DFT results

According to HSE06 hybrid DFT, the (001) surface of orthorhombic K$_{2}$ReOCl$_{5}$ (Pnma, No. 62) (terminated by Cl over O, Cl and Cl, from the bulk band edges) has an electron affinity of 4.2 eV.